First-principles data

formula & symmetry & case & functional & result \\
\hline
Co3Th3Sb4 & I-43d, no. 220 & - & r2SCAN & volume-specific absorption cross-section σ_abs/V of a small sphere in H₂O (400–700 nm) 9.2 μm²/μm³; volume-specific absorption cross-section σ_abs/V of a small sphere in H₂O (700–1350 nm) 3.4 μm²/μm³ \\
Zn2Cd2NaAs3 & R-3m, no. 166 & - & r2SCAN & me* in the ab plane 0.036 m₀; c-axis electron effective mass 0.12 m₀ \\
NbBiSr2O6 & P4mm, no. 99 & - & r2SCAN + spin-orbit coupling & valence-band spin splitting 0.00 meV; CB spin splitting 7 meV; linear spin-splitting coefficient of the conduction band 0.16 eV Å \\
SnPd4Mn & C2/m, no. 12 & - & r2SCAN & mean atomic volume 15.7 A^3/atom \\
V3C2As & P63/mmc, no. 194 & - & r2SCAN & net magnetization 0.08 μB per atom \\
PaCo2Rb3O6 & C2/m, no. 12 & - & HSE06 & maximum absolute local magnetic moment on Co (atomic-sphere integration) 2.66 μB \\
RhMnAs & P4/nmm, no. 129 & - & r2SCAN + spin-orbit coupling & anisotropy constant K -2.43 MJ/m³; E_MCA -0.64 meV per magnetic atom \\
C18H20N2O14S2 & P-1 & - & r2SCAN+rVV10 & elastic constant C11 38.2 GPa; elastic constant C12 14.2 GPa; elastic constant C13 15.9 GPa; elastic constant C22 22.6 GPa; elastic constant C23 15.2 GPa; elastic constant C33 41.0 GPa \\
Zr3Fe7Co2 & R-3m & - & r2SCAN & mean Bader basin volume V_Bader of Zr 14.3 Å³; mean Bader basin volume V_Bader of Fe 14.1 Å³; mean Bader basin volume V_Bader of Co 14.0 Å³ \\
PbSr5Br12 & C2/m, no. 12 & - & r2SCAN+rVV10 & mean atomic volume 36.1 A^3/atom \\
Cd(BF4)I & C2/m & - & r2SCAN+rVV10 & b-axis hole mass mh,b 2.1 m₀; hole effective mass at 4° from the c* axis 4.6 m₀; mh at 4° to [100] 6.6 m₀ \\
Rh6CaSe8 & R-3, no. 148 & - & r2SCAN & interband contribution to ε2 at 0.5 eV 23; interband contribution to ε2 at 0.75 eV 28; interband contribution to ε2 at 1 eV 18; interband contribution to ε2 at 1.25 eV 23; interband contribution to ε2 at 1.5 eV 19; interband contribution to ε2 at 2 eV 17 \\
Al3AuCo2 & P4/mmm, no. 123 & - & r2SCAN & Co 3d projected DOS at the Fermi level (states/eV per Co atom) 0.31; Au 5d projected DOS at the Fermi level (states/eV per Au atom) 0.068; Al 3p projected DOS at the Fermi level (states/eV per Al atom) 0.16 \\
LuKTe2 & P63/mmc, no. 194 & - & r2SCAN+rVV10 & Lu–Te nearest-neighbor distance 3.04 Å; K–Te nearest-neighbor distance 3.48 Å \\
IrBa2N & P4/mmm, no. 123 & 193Ir Mössbauer resonance & r2SCAN+rVV10 & Ir Mössbauer shift δ (w.r.t. Ir metal) 1.81 mm/s \\
Ca3Au4Sn2 & C2/m & - & r2SCAN & heat of formation -0.76 eV per atom \\